| formula | system | theory | remark | standard deviation of the initial-state Zn 1s core-level shift across atoms [eV] | minimum initial-state Zn 1s binding energy shift relative to the mean [eV] | maximum initial-state Zn 1s binding-energy shift relative to the mean over these atoms [eV] |
|---|---|---|---|---|---|---|
| amorphous mixed oxide of indium, gallium and zinc in the atomic proportions 2:1:3 | 36 Zn atoms, pristine, quenched model 4 | r²SCAN | not checked against measurements; a learned potential made the glass | 0.27 | -0.38 | 0.55 |